{"compound": "CuAu-ordered GaAlAs2", "space_group": "P-4m2", "system": "Ta on Ga's site, an ordered alloy", "method": "DD-RSH-CAM", "ZPL of the conduction-band-to-defect transition (initial charge state +1) [eV]": 1.21, "Franck–Condon shift for electron capture at charge +1 [eV]": 0.13, "avg. phonon energy (e⁻ capture at q = +1) [meV]": 33, "lower-bound Huang-Rhys factor for capture of an electron by the defect with charge +1": 4.0, "classical barrier for nonradiative electron capture in the +1 charge state [eV]": 2.16, "PL band maximum ħω_max for radiative capture of a CBM electron in charge state +1 [eV]": 1.07}